First-principles data

Ag2Y (space group Fd-3m) (on the lattice of Li2Y) was studied in DFT-PBEsol, where its density of states within about 0.2 eV of the Fermi level equals 0.850 states/eV per atom.
CsLiClI (space group R3m, no. 160) was studied in PET-OMAD-S (machine-learned potential), where its volume equals 32 Å³ per atom.
TiB12C2 (space group R-3m) was studied in DFT-PBEsol, where its density equals 2.936 g/cm³, its mean distance to the nearest neighbour equals 1.668 Å and its lattice constant a equals 5.551 Å.
Within DFT (r2SCAN), Ba2ZrTiO6 (space group P4mm) is found to have a calculated smallest direct gap of 2.828 eV.
A sheet of MoSeTe was studied in revPBE (remark: doubtful), where its electron affinity equals 4.2 eV.
Cd2AgSn2 (space group I4_1/amd, no. 141) was studied in DFT-PBE, where its volume equals 26 Å³ per atom.
Within DFT-PBEsol, Fe3Cu3Se4 (space group Cm) is found to have a formation energy of 0.0 eV per atom.
Ni3Cu2Al5 (space group P4/mmm, no. 123) (+1.5% uniaxial strain along [110]) was studied in WC (remark: doubtful: the k-mesh, or the interpolation on it, may be too coarse), where its density of states within about 0.2 eV of the Fermi level equals 0.273 states/eV per atom.